* phosphosilicate glass with one P to eight Si (modelled as Si32P4O74), reaction Si-O + H2 → Si-H + H-O of one molecule with one Si-O bond, at one 1.62 Å bond picked as typical, with the attacked Si bonded to 4 O, and the leaving O to 2 Si at an angle of 137° to the bond: r2SCAN+rVV10 (remark: this method missed its lab check on reaction energies; the glass is a bond-switching model) reaction free energy (25 °C, 1 bar of each gas) 1.64 eV, reaction free energy (400 °C, 1 bar of each gas) 2.13 eV, reaction free energy (900 °C, 1 bar of each gas) 2.79 eV
* 7 at.% F-doped silica glass (SiOF) modeled as Si36F8O68, reaction Si-F + HCl → Si-Cl + HF of one molecule with one Si-F bond, one typical 1.58 Å bond, first coordination shell of the target Si: 1 × F at 1.58 Å and 3 × O at 1.60, 1.60, 1.62 Å, leaving F 1-fold coordinated by Si: r2SCAN+rVV10 (remark: this method missed its lab check on reaction energies; the glass is a bond-switching model) G(products) − G(reactants) at 25 °C with the by-product in the gas phase and each gas at 1 bar 0.72 eV, G(products) − G(reactants) at 400 °C with the by-product in the gas phase and each gas at 1 bar 0.72 eV, G(products) − G(reactants) at 900 °C with the by-product in the gas phase and each gas at 1 bar 0.72 eV
* Si30B8O72 model of borosilicate glass with four B for every 15 Si, reaction B-O + NH3 → B-NH2 + H-O of one molecule with one B-O bond, for one 1.37 Å B–O bond chosen for a low-energy transition state, attacked B bonded to 3 O, leaving O bonded to 1 B and 1 Si with a bond angle of 124°: r2SCAN+rVV10 (remark: this method missed its lab check on reaction energies; the glass is a bond-switching model) reaction free energy (25 °C, 1 bar of each gas) 0.09 eV, reaction free energy (400 °C, 1 bar of each gas) 0.69 eV, reaction free energy (900 °C, 1 bar of each gas) 1.44 eV
* LaAlO3 in non-crystalline form, reaction La-O + H2O → La-OH + H-O of one molecule with one La-O bond, local geometry of one site picked for low-energy transition and final states: 2.22 Å bond from the attacked La (6 O ligands) to the leaving O (bound to 3 La, angles to the bond 118° and 127°): r2SCAN+rVV10 (remark: this method missed its lab check on reaction energies; a learned potential made the glass; other bonds change too; the search is unsure in glasses with a metal; the molecule falls apart with no barrier; the attacked bond doesn't fully break) reaction free energy (25 °C, 1 bar of each gas) -1.23 eV, reaction free energy (400 °C, 1 bar of each gas) -0.58 eV, reaction free energy (900 °C, 1 bar of each gas) 0.24 eV
* InGaZnO4 in non-crystalline form, reaction In-O + H2O → In-OH + H-O of one molecule with one In-O bond, one site picked for a low TS, d(In–O) = 2.13 Å, CN(attacked In) = 5 O, CN(leaving O) = 1 Ga + 2 In, angles to the bond at O = 94°, 120°: r2SCAN+rVV10 (remark: this method missed its lab check on reaction energies; a learned potential made the glass; other bonds change too; the search is unsure in glasses with a metal; the attacked bond doesn't fully break) reaction free energy (25 °C, 1 bar of each gas) 0.45 eV, reaction free energy (400 °C, 1 bar of each gas) 1.09 eV, reaction free energy (900 °C, 1 bar of each gas) 1.92 eV
* Si2N2O in non-crystalline form, reaction Si-N + H2 → Si-H + H-N of one molecule with one Si-N bond, local geometry of one site picked for low-energy transition and final states: 1.88 Å bond from the attacked Si (4 N ligands) to the leaving N (bound to 3 Si, angles to the bond 89° and 156°): r2SCAN+rVV10 (remark: this method missed its lab check on reaction energies; a learned potential made the glass) reaction free energy (25 °C, 1 bar of each gas) -0.11 eV, reaction free energy (400 °C, 1 bar of each gas) 0.39 eV, reaction free energy (900 °C, 1 bar of each gas) 1.09 eV
* Si40O40N18C10H14 model of amorphous SiOCN with 11 at.% hydrogen, reaction Si-O + H2O → Si-OH + H-O of one molecule with one Si-O bond, attack at the Si of one SiO3N1 unit, 1.62 Å bond taken as typical, leaving O shared by 2 Si with a bridging angle of 120°: r2SCAN+rVV10 (remark: this method missed its lab check on reaction energies; the glass is a bond-switching model; the attacked bond doesn't fully break) reaction free energy (25 °C, 1 bar of each gas) 1.50 eV, reaction free energy (400 °C, 1 bar of each gas) 2.13 eV, reaction free energy (900 °C, 1 bar of each gas) 2.92 eV
* BPSG with an atomic ratio B:P:Si = 3:2:14 (modeled as Si28B6P4O75), reaction Si-O + H2O → Si-OH + H-O of one molecule with one Si-O bond, single typical site: bond length 1.61 Å, Si under attack with 4 O neighbors, departing O with 2 Si neighbors and a bond angle of 144°: r2SCAN+rVV10 (remark: this method missed its lab check on reaction energies; the glass is a bond-switching model) reaction free energy (25 °C, 1 bar of each gas) 1.01 eV, reaction free energy (400 °C, 1 bar of each gas) 1.66 eV, reaction free energy (900 °C, 1 bar of each gas) 2.49 eV
* amorphous Si36N22C28H54 (SiCN:H, [H] = 39 at.%), reaction Si-N + NH3 → Si-NH2 + H-N of one molecule with one Si-N bond, one representative bond, length 1.77 Å, reacting Si center with 1 N and 3 C neighbors, departing N with 3 Si at 113° and 119° relative to the bond: r2SCAN+rVV10 (remark: this method missed its lab check on reaction energies; the glass is a bond-switching model) reaction free energy (25 °C, 1 bar of each gas) 1.68 eV, reaction free energy (400 °C, 1 bar of each gas) 2.28 eV, reaction free energy (900 °C, 1 bar of each gas) 3.03 eV
* Zr2Al2O7 in non-crystalline form, reaction Al-O + NH3 → Al-NH2 + H-O of one molecule with one Al-O bond, single site picked for low TS energy, d(Al–O) = 1.85 Å, attacked Al coordination 5 O, leaving O coordination 1 Al + 3 Zr, angles to the bond at that O = 91°, 101°, 110°: r2SCAN+rVV10 (remark: this method missed its lab check on reaction energies; a learned potential made the glass; other bonds change too; the search is unsure in glasses with a metal; the attacked bond doesn't fully break) reaction free energy (25 °C, 1 bar of each gas) 1.31 eV, reaction free energy (400 °C, 1 bar of each gas) 1.96 eV, reaction free energy (900 °C, 1 bar of each gas) 2.78 eV
* Si27C18O45H54 model of organosilicate glass (SiCOH) with a methyl-to-silicon ratio of 2:3, reaction Si-CH3 + HF → Si-F + CH4 of one molecule with one Si-CH3 bond, site selected as typical, Si–C distance 1.83 Å, first shell of 3 O and 1 C for the attacked Si, 3 H and 1 Si for the leaving C, Si–C–neighbor angles 110°, 110°, 113°: r2SCAN+rVV10 (remark: this method missed its lab check on reaction energies; the glass is a bond-switching model) G(products) − G(reactants) at 25 °C with the by-product in the gas phase and each gas at 1 bar -1.52 eV, G(products) − G(reactants) at 400 °C with the by-product in the gas phase and each gas at 1 bar -1.50 eV, G(products) − G(reactants) at 900 °C with the by-product in the gas phase and each gas at 1 bar -1.43 eV
* amorphous AlN, reaction Al-N + H2 → Al-H + H-N of one molecule with one Al-N bond, at one 2.06 Å bond picked as typical, with the attacked Al bonded to 4 N, and the leaving N to 5 Al at angles of 90°, 96°, 110° and 154° to the bond: r2SCAN+rVV10 (remark: this method missed its lab check on reaction energies; a learned potential made the glass; other bonds change too; the search is unsure in glasses with a metal; the molecule falls apart with no barrier; includes a lasting rearrangement of the glass) reaction free energy (25 °C, 1 bar of each gas) 2.05 eV, reaction free energy (400 °C, 1 bar of each gas) 2.58 eV, reaction free energy (900 °C, 1 bar of each gas) 3.31 eV
* a-SiN:H ([H] = 20 at.%, cell composition Si44N62H26), reaction Si-H + H2S → Si-SH + H2 of one molecule with one Si-H bond, one site selected as typical, initial bond length 1.48 Å, attacked Si linked to 1 H and 3 N, leaving-group H to 1 Si: r2SCAN+rVV10 (remark: this method missed its lab check on reaction energies; the glass is a bond-switching model) G(products) − G(reactants) at 25 °C with the by-product in the gas phase and each gas at 1 bar -0.11 eV, G(products) − G(reactants) at 400 °C with the by-product in the gas phase and each gas at 1 bar 0.02 eV, G(products) − G(reactants) at 900 °C with the by-product in the gas phase and each gas at 1 bar 0.15 eV
* trigonally bonded (sp²) a-BN, reaction B-N + HF → B-F + H-N of one molecule with one B-N bond, representative scissile bond of 1.46 Å, attacked B center 3-fold coordinated by N, departing N 3-fold by B, angled 121° and 129° from that bond: r2SCAN+rVV10 (remark: this method missed its lab check on reaction energies; the glass is a bond-switching model) reaction free energy (25 °C, 1 bar of each gas) -0.02 eV, reaction free energy (400 °C, 1 bar of each gas) 0.58 eV, reaction free energy (900 °C, 1 bar of each gas) 1.35 eV
* amorphous SiC:H with a hydrogen content of 42 at.% (simulation cell Si40C44H60), reaction Si-Si + HCl → Si-Cl + H-Si of one molecule with one Si-Si bond, at one 2.49 Å bond picked for a low product, with the attacked Si bonded to 1 H, 2 C and 1 Si, and the leaving Si to 3 C and 1 Si at angles of 98°, 107° and 135° to the bond: r2SCAN+rVV10 (remark: this method missed its lab check on reaction energies; the glass is a bond-switching model) reaction free energy (25 °C, 1 bar of each gas) -0.40 eV, reaction free energy (400 °C, 1 bar of each gas) 0.23 eV, reaction free energy (900 °C, 1 bar of each gas) 1.04 eV
* amorphous silicon oxycarbide with 9% C and no H (modelled as Si42C10O64), reaction Si-O + HF → Si-F + H-O of one molecule with one Si-O bond, at one 1.68 Å bond picked for a low product, with the attacked Si bonded to 3 O and 1 C, and the leaving O to 2 Si at an angle of 125° to the bond: r2SCAN+rVV10 (remark: this method missed its lab check on reaction energies; the glass is a bond-switching model) reaction free energy (25 °C, 1 bar of each gas) -1.39 eV, reaction free energy (400 °C, 1 bar of each gas) -0.84 eV, reaction free energy (900 °C, 1 bar of each gas) -0.13 eV
* As2Se3 in non-crystalline form, reaction As-Se + H2O → As-OH + H-Se of one molecule with one As-Se bond, single typical site: bond length 2.5 Å, As under attack with 3 Se neighbors, departing Se with 2 As neighbors and a bond angle of 88°: r2SCAN+rVV10 (remark: this method missed its lab check on reaction energies; a learned potential made the glass; the attacked bond doesn't fully break) reaction free energy (25 °C, 1 bar of each gas) 1.17 eV, reaction free energy (400 °C, 1 bar of each gas) 1.74 eV, reaction free energy (900 °C, 1 bar of each gas) 2.45 eV
* Hf2Si2O5N2 in non-crystalline form, reaction Si-N + HF → Si-F + H-N of one molecule with one Si-N bond, at one 1.71 Å bond picked for a low transition state, with the attacked Si bonded to 1 O and 3 N, and the leaving N to 1 Si and 2 Hf at angles of 122° and 130° to the bond: r2SCAN+rVV10 (remark: this method missed its lab check on reaction energies; a learned potential made the glass; the search is unsure in glasses with a metal; the molecule splits at another bond first; the attacked bond doesn't fully break) reaction free energy (25 °C, 1 bar of each gas) -0.58 eV, reaction free energy (400 °C, 1 bar of each gas) 0.00 eV, reaction free energy (900 °C, 1 bar of each gas) 0.75 eV
* Si-rich a-SiN:H with 13 at.% H (Si52N56H16 model), reaction Si-N + H2 → Si-H + H-N of one molecule with one Si-N bond, at one 1.79 Å bond picked for a low product, with the attacked Si bonded to 3 N and 1 Si, and the leaving N to 3 Si at angles of 111° and 128° to the bond: r2SCAN+rVV10 (remark: this method missed its lab check on reaction energies; the glass is a bond-switching model) reaction free energy (25 °C, 1 bar of each gas) -0.12 eV, reaction free energy (400 °C, 1 bar of each gas) 0.40 eV, reaction free energy (900 °C, 1 bar of each gas) 1.09 eV
* SiO2 in non-crystalline form, reaction Si-O + HCl → Si-Cl + H-O of one molecule with one Si-O bond, one bond selected for low ETS, r = 1.62 Å, CN(attacked Si) = 4 O, CN(leaving O) = 2 Si, θ(Si–O–Si) = 128°: r2SCAN+rVV10 (remark: this method missed its lab check on reaction energies; a learned potential made the glass) reaction free energy (25 °C, 1 bar of each gas) 1.15 eV, reaction free energy (400 °C, 1 bar of each gas) 1.72 eV, reaction free energy (900 °C, 1 bar of each gas) 2.46 eV
* Sc2O3 in non-crystalline form, reaction Sc-O + H2O → Sc-OH + H-O of one molecule with one Sc-O bond, at one 2.11 Å bond picked for a low transition state and for a low product, with the attacked Sc bonded to 6 O, and the leaving O to 4 Sc at angles of 101°, 104° and 113° to the bond: r2SCAN+rVV10 (remark: this method missed its lab check on reaction energies; a learned potential made the glass; other bonds change too; the search is unsure in glasses with a metal; the attacked bond doesn't fully break) reaction free energy (25 °C, 1 bar of each gas) -0.44 eV, reaction free energy (400 °C, 1 bar of each gas) 0.19 eV, reaction free energy (900 °C, 1 bar of each gas) 1.00 eV
* CH2-bridged OSG (SiCOH) with CH2 at 25% of the bridging sites (modeled as Si32C16O48H32), reaction Si-C + HCl → Si-Cl + H-C of one molecule with one Si-C bond, single site chosen for a low-energy transition state: bond length 1.87 Å, Si under attack with 2 O and 2 C neighbors, departing C with 2 H and 2 Si neighbors and angles to the bond of 109°, 110° and 111°: r2SCAN+rVV10 (remark: this method missed its lab check on reaction energies; the glass is a bond-switching model) reaction free energy (25 °C, 1 bar of each gas) 0.53 eV, reaction free energy (400 °C, 1 bar of each gas) 1.10 eV, reaction free energy (900 °C, 1 bar of each gas) 1.84 eV
* amorphous SiOₓ with x = 1.75 (modelled as Si40O70), reaction Si-O + H2O → Si-OH + H-O of one molecule with one Si-O bond, at one 1.63 Å bond picked as typical, with the attacked Si bonded to 4 O, and the leaving O to 2 Si at an angle of 139° to the bond: r2SCAN+rVV10 (remark: this method missed its lab check on reaction energies; the glass is a bond-switching model; other bonds change too) reaction free energy (25 °C, 1 bar of each gas) 1.24 eV, reaction free energy (400 °C, 1 bar of each gas) 1.88 eV, reaction free energy (900 °C, 1 bar of each gas) 2.71 eV
* Si28B24N54C8H10 model of amorphous SiBCN with 8 at.% hydrogen, reaction Si-C + HF → Si-F + H-C of one molecule with one Si-C bond, attack at Si with 2 N and 2 C nearest neighbors, breaking a typical 2.01 Å bond to C, which has 4 Si neighbors and bond angles of 91°, 115° and 117° with that bond: r2SCAN+rVV10 (remark: this method missed its lab check on reaction energies; the glass is a bond-switching model; this glass's gap and easiest reactions may be those of defects; the molecule splits at another bond first) reaction free energy (25 °C, 1 bar of each gas) 0.88 eV, reaction free energy (400 °C, 1 bar of each gas) 1.51 eV, reaction free energy (900 °C, 1 bar of each gas) 2.34 eV